Calculated properties

HISS predicts that argutite (GeO2) (remark: doubtful: it includes the strain energy of another functional's geometry) has a total energy with respect to the Pa-3 structure of -261.8 meV atom⁻¹.